Task: estimate the ωB97M-V//r2SCAN+rVV10 result for atomic F adsorbed on α-cristobalite SiO2(101) with 4.9 OCH3 per nm² (coverage of 0.61 nm⁻²) (remark: not checked against measurements; distant slab atoms move, so it may depend on the cell's size; at best metastable, as a reacted form is lower in r2SCAN+rVV10).
Answer: adsorption energy (negative if bound) -0.93 eV and adsorption energy (against half a free F2 molecule) -0.11 eV

Q: What does PBEsol ΔSCF on r2SCAN geometries give for a germanium interstitial defect (Ge_{i}) in diamond cubic elemental silicon in Fd-3m, cubic (charge 0, atom: Si with 6 Si at 2.32 to 2.95 Å and 1 Ge at 2.45 Å, part of the defect) (remark: such values missed their lab check; one k-point can split like atoms by about 0.3 eV; the frozen core may make Si's shifts 10 to 20% too large)?
A: The core-level Si 2p binding-energy shift (relative to the perfect crystal) is 0.00 eV.

Task: estimate the DFT-HSE06 result for a copper interstitial defect (Cu_{i}) in zincblende Si0.5Ge0.5 (an ordered alloy, charge 0, spin 1/2, about Td symmetry, nucleus: Cu with 4 Si at 2.45 Å and 6 Ge at 2.80 to 2.81 Å, part of the defect and with the most spin) (remark: transition-metal guests' couplings missed their lab check; probably depends on the cell's size).
Answer: isotropic ⁶³Cu hyperfine coupling a 1723 MHz and axial ⁶³Cu hyperfine coupling b (A∥ = a + 2b) 0.00 MHz

Q: What does r2SCAN+rVV10 give for t-phase Hf0.5Zr0.5O2 (P42/nmc) with 6.25% Al (cation-site basis) and 1.56% compensating O vacancies (O-site basis) (epitaxially strained to the (111) plane of the polar phase at 0% biaxial strain, in its own lowest-energy orientation, single Hf15Zr15Al2O63 SQS) (remark: this method missed its lab check; the tetragonal cell is distorted, and is tetragonal only on average)?
A: The energy relative to the polar Pca21 film is 15.8 meV per formula unit.

Q: What does harmonic transition-state theory on optB88-vdW//rev-vdW-DF2 give for the surface reaction MoO2(NH)Br(ads) + H(ads) → MoO2(NH)(ads) + HBr(ads) on Mo/N-terminated β-Mo2N(001) (remark: the same calculation in rev-vdW-DF2 missed its lab check on barriers; only an estimate, as no saddle converged)?
A: The log10 of the backward rate constant in s⁻¹ (300 °C, per site at unit coverages) is 7.2.

Q: What does LAK give for PbY3C in Pm-3m, cubic (r2SCAN-optimized geometry)?
A: The ballistic conductance per area (across the (001) plane) is 0.362 ×10¹⁵ S/m², the ballistic conductance per area (across the (110) plane) is 0.338 ×10¹⁵ S/m² and the ballistic conductance per area (across the (111) plane) is 0.334 ×10¹⁵ S/m².

Q: What does r2SCAN+rVV10 on rescaled r2SCAN geometries give for a nitrogen interstitial defect (N_{i}) in ruthenium monoaluminide in Pm-3m, cubic (lowest-energy site, N coordinated by 2 Al and 4 Ru, N from NH3 with H2 as by-product) (remark: not checked against measurements)?
A: The solution energy (without zero-point energy) is 1.32 eV and the solution energy (with zero-point energy from r2SCAN) is 0.91 eV.

Q: What does RPBE//rev-vdW-DF2 give for the elementary step RuH(PF3)3* + * → Ru(PF3)3* + H* on Ru(0001)?
A: The activation barrier from the adsorbed reactant is 0.19 eV.

Task: estimate the r2SCAN+rVV10//rev-vdW-DF2 result for Mo(110) with adsorbed MoOI2 (remark: the same calculation in rev-vdW-DF2 missed its lab check; some starts fell apart, so it may be short-lived).
Answer: adsorption energy (negative if bound) -6.53 eV and formation energy (against Mo(s), HI(g), H2O(g) and H2(g)) -5.73 eV

Task: estimate the r2SCAN on r2SCAN+rVV10 geometries result for a Nb atom (bonded to 5 N) of gaseous pentakis(dimethylamido)niobium (Nb(NMe2)5) (isolated molecule).
Answer: Bader charge of Nb (ground state) 2.43 e and Bader charge of Nb (with the core hole, counting its charge) 2.15 e

Task: estimate the HSE06 on r2SCAN geometries result for an In atom (bonded to 6 O at 2.07 to 2.62 Å) in non-crystalline In-Ga oxide of metal composition In:Ga = 2:1 (pristine, quenched model 1) (remark: such values missed their lab check, which had only other elements; a learned potential made the glass).
Answer: quadrupole coupling C_Q of ¹¹⁵In 278 MHz

Q: What does ωB97M-V/SMD//B3LYP-D4 with no outer waters give for aqueous HCO3⁻ (singlet, protonated at O; ligand, in any protonation state: carbonate)?
A: The HOMO energy is -9.707 eV, the LUMO energy (may be a diffuse state) is 1.004 eV, the continuum solvation energy is -300.4 kJ/mol and the dipole moment (about the center of mass) is 4.53 D.

Q: What does DFT-PBEsol give for Ti-alloyed polar Pca2₁ Hf0.5Zr0.5O2 with Ti on 6.25% of cation sites (uniform switching through the tetragonal structure, (111) film, ε_biax = -3%, one quasirandom Hf15Zr15Ti2O64 cell) (remark: not checked against measurements)?
A: The switching barrier is 28.4 meV per formula unit, the energy of the reversed state relative to the start, with the dopants left in place is -2.2 meV per formula unit and the spontaneous polarization (half the charge switched along c) is 60.1 μC/cm².

Q: What does r2SCAN+rVV10 give for Ir single atom on freestanding 1H-MoS2 (monolayer) with a 21.8° tilt grain boundary of 5-7 dislocation cores and Mo-Mo bonds (saddle-point geometry for through-sheet diffusion)?
A: The distance from the sheet's mid-plane is 0.40 Å, the Bader charge of Ir is -0.32 e, the Hirshfeld moment of Ir is 0.00 μB, the net spin moment is 1 μB, the shortest Ir-S distance is 2.28 Å and the shortest Ir-Mo distance is 2.41 Å.

Q: What does RPBE//rev-vdW-DF2 give for CH3F on Ni/Si-terminated NiSi(111) (remark: the same calculation in rev-vdW-DF2 missed its lab check)?
A: The adsorption energy (negative if bound) is 0.08 eV and the formation energy (against CH4(g), HF(g) and H2(g)) is 1.29 eV.

Q: What does DFT-r2SCAN give for interstitial F next to interstitial H in diamond-cubic Ge in Fd-3m (at the measured lattice, charge 0, C3v symmetry, atom: the defect's H, with 2 Ge as neighbours) (remark: the structure may be metastable in r2SCAN)?
A: The on-site force constant (stiffest axis, with all other atoms held) is 15.6 eV/Å², the on-site force constant (middle axis, with all other atoms held) is 0.55 eV/Å², the on-site force constant (softest axis, with all other atoms held) is 0.53 eV/Å² and the harmonic zero-point energy with H less that with D is 51 meV.

Task: estimate the r2SCAN+rVV10 result for the ligand transfer F* + SOCl2 → Cl* + SOFCl, which hands Cl to a top In atom (originally bonded to 3 O and 3 F) on fluorinated bixbyite In2O3(111), with 3.4 F per nm² (1.78 nm² cell) (remark: this method missed its lab check on barriers; a higher saddle may lie on the way; the barrier may be largely the molecule's release from another site).
Answer: activation barrier (from the adsorbed state) 1.35 eV, transition-state energy (relative to the separated reactants) 0.36 eV and reverse barrier (from the adsorbed products) 0.15 eV

Q: What does a mean-field microkinetic model on rev-vdW-DF2 (worse than guessing on published processes) give for thermal atomic layer deposition of WSi2 from WOCl4 followed by SiH3CH3 on the Si-terminated (112) surface of tetragonal WSi2 (doses: 10 Pa for 2 s then 100 Pa for 10 s, with 5 s purges) (remark: this model missed its lab check; some by-products' volatility is assumed; saturation is unsure, as dense layers rebuild the surface; no growth of WSi2, with solid SiO2 favoured; that may be false, as this functional puts deposition too far uphill)?
A: The net Si growth per cycle (400 °C) is 0.00 atoms/nm² and the net W growth per cycle (400 °C) is 0.00 atoms/nm².

Q: What does HSE06 on r2SCAN+rVV10 geometries give for a free-standing (110) film of 10 cation layers cut from anatase (I41/amd) TiO2 (bare) (remark: this method missed its lab check; the k-mesh can miss a band edge)?
A: The ionisation energy (from the bulk band edge, mean of both faces) is 8.00 eV.

Task: estimate the PBEsol ΔSCF on HSE06 geometries result for an O atom (bonded to 2 Si at 1.62 to 1.70 Å with an angle of 165°; 1.7 Å from the defect's centre; 0.1 Å into the Si from the interface) at a Si dangling bond (backed by two Si and one O) (charge -1; 0.3 Å into the Si from the interface) in a stack of HfO2-on-silicon system with (001) substrate orientation (remark: atoms' shifts narrowly missed their lab check; one small model of the interface).
Answer: core-level O 1s binding-energy shift (relative to the same atom without the defect) -0.77 eV, initial-state part of the O 1s shift (relative to the same atom without the defect) -0.53 eV and final-state (screening) part of the O 1s shift (relative to the same atom without the defect) -0.24 eV

Task: estimate the HSE06 + Boltzmann transport with a constant mean free path result for SnHgSr in P63mc, hexagonal (r2SCAN-optimized geometry) (remark: the same calculation in r2SCAN missed its lab check; its Fermi surface is small, so slight doping could change this greatly).
Answer: ordinary weak-field Hall coefficient at 295 K (negative if electron-like) (field along a) -38.3 ×10⁻¹⁰ m³/C, ordinary weak-field Hall coefficient at 295 K (negative if electron-like) (field along c) -173 ×10⁻¹⁰ m³/C and ordinary weak-field Hall coefficient at 295 K (negative if electron-like) (averaged over directions) -83.3 ×10⁻¹⁰ m³/C

Task: estimate the rev-vdW-DF2 result for CoCp2 adsorbed on bare Co(0001) (coverage 1.19 per nm², reacted: split into CoC10H8 (on Co) and 2 × H (on Co), 2 C-H bonds opened) (remark: the same calculation in r2SCAN+rVV10 missed its lab check; other products may be lower).
Answer: reactive adsorption energy from the gas (negative if exothermic) -2.20 eV

Q: What does CCSD(T)//ωB97X-D3(BJ) give for gaseous W(NH2)3 (name: triamidotungsten) (remark: not checked against measurements)?
A: The vertical ionization energy is 7.40 eV.

Q: What does rev-vdW-DF2 give for Al(N(CH3)2)2(iPr-amd) adsorbed on Al/Co-terminated CoAl(110) (iPr-amd: N,N'-diisopropylacetamidinate) (remark: this method missed its lab check)?
A: The adsorption energy (negative if bound) is -1.98 eV and the formation energy (against Al(s), CH4(g), NH3(g) and H2(g)) is 6.79 eV.

Q: What does binary-encounter-Bethe (BEB) theory on Hartree-Fock orbitals with an ωB97M-V threshold give for gaseous AlCl(NEt2) (name: chloro(diethylamido)aluminium) (remark: not checked against measurements)?
A: The total electron-impact ionization cross section at 50 eV is 17.9 Å², the total electron-impact ionization cross section at 70 eV is 18.8 Å², the total electron-impact ionization cross section at 100 eV is 18.1 Å², the total electron-impact ionization cross section at 200 eV is 14.1 Å², the total electron-impact ionization cross section at 500 eV is 8.17 Å² and the total electron-impact ionization cross section at 1000 eV is 4.92 Å².

Q: What does rev-vdW-DF2//r2SCAN+rVV10 give for the etch step *CuI + *I → CuI2(g) (the Cu is an adatom, and takes I from the terrace) on Cu(111) bearing 1.1 terrace I per nm² (in-plane supercell area: 0.88 nm2) (remark: not checked against measurements)?
A: The reaction energy (to the adsorbed products, before desorption) is -0.16 eV.

Task: estimate the r2SCAN+rVV10 result for the reaction Al* + 3 F* + 3 H2(g) → Al vacancy + AlH3(g) + 3 HF(g) at a top Al atom (originally bonded to 5 F) on α-AlF3(11-20) surface (in-plane supercell area: 1.39 nm2) (remark: this method missed its lab check on which materials etch).
Answer: overall reaction energy per atom removed 9.62 eV

Task: estimate the harmonic transition-state theory on rev-vdW-DF2 result for the surface reaction HCN* → CH* + N* on the Si-terminated PtSi(011) surface (axes b < a < c) (remark: this method missed its lab check on barriers; the surface itself rearranges; a lower minimum than the products' lies just after the saddle; a much lower path may exist).
Answer: log10 of the backward rate constant in s⁻¹ (300 °C, per site at unit coverages) 8.0

Task: estimate the DFT-PBEsol result for S replacing Al at the coincidence heterointerface of Al3Sc(111) and the N-terminated (111) face of TiN (solute coverage 1 atom per 0.87 nm², 1:4 coincidence cell, 0° rotation, TiN strained -3.4% and -3.4%) (remark: not checked against measurements; an idealized interface, with no sites tried inside the TiN).
Answer: segregation energy from a substitutional site in bulk Al3Sc (negative if bound) (most stable site) -0.17 eV

Q: What does PBEsol ΔSCF on r2SCAN+rVV10 geometries give for an As atom (bonded to 4 W of the surface) of reacted AsH3 (split into As (on W) and 3 × H (on W)) on adsorbate-free W (110) facet (surface coverage 0.88 nm⁻²) (remark: not checked against measurements; other products may be lower)?
A: The core-level As 3d5/2 binding-energy shift (relative to As bonded to 3 H in gaseous AsH3, after adding the adsorbate-free surface's work function) is -3.59 eV.

Q: What does r2SCAN+rVV10 give for wurtzite Al0.83Sc0.17N with Lu on 12.5% of the cation sites (stress-free, one quasi-random Al34Sc8Lu6N48 cell, lowest unconstrained path found for polarization reversal in 48 formula units) (remark: not checked against measurements)?
A: The switching barrier is 58.0 meV per formula unit.

Task: estimate the rev-vdW-DF2//r2SCAN+rVV10 result for the reaction Al* + 3 F* + HBr(g) → Al vacancy + AlF2Br(g) + HF(g) at a top Al atom (originally bonded to 3 O and 3 F) on α-Al2O3(0001) slab with a fluorinated surface holding 15.3 F per nm² (in-plane supercell area: 1.37 nm2) (remark: r2SCAN+rVV10 missed its lab check on which materials etch).
Answer: overall reaction energy per atom removed 4.25 eV